First-principles data

InGaMgO₄ (R3m), +1% uniaxial strain parallel to [0001] by PBEsol → energy relative to the unstrained cell 0.567 meV/atom, uniaxial stress, positive in tension 1.720 GPa
ReAg₂Cl₆ (R3̄), under biaxial strain of -2.4% in the (0001) plane, other dimensions fixed by rev-vdW-DF2 → magnetic moment 0.33 μB per atom
Li₂SrTa₂Se₇ (I4/mmm) by PBE → density of states within about 0.4 eV of the Fermi level 0.263 states/eV per atom
A15 V₃Sn (Pm3̄n) by BLYP → density of states within about 0.2 eV of the Fermi level 1.510 states/eV per atom